According to EV93, Au1 Ba2 N1 in R-3m (remark: doubtful) has a relative permittivity εr (electronic contribution, averaged over directions) of 9.986 and an orientationally averaged refractive index in the long-wavelength limit of 3.160.